Calculations on a neutral interstitial lithium atom in monoclinic Ba2 O8 Zr3 (space group C2/m) (26-atom supercell, referenced to the pure elements) with SevenNet-0 (machine-learned potential) yield an E_form of 0.1 eV.